Computed values

Compound, Space group, Theory, Result
Mo3PtN, Pm-3m, r²SCAN, real part of the dielectric function at 633 nm -0.81; imaginary part of the dielectric constant at a wavelength of 633 nm 20
SrPdZnSb2, P4/nmm, r²SCAN, absorptive part ε2 of the interband dielectric function averaged from 800 to 2500 nm 14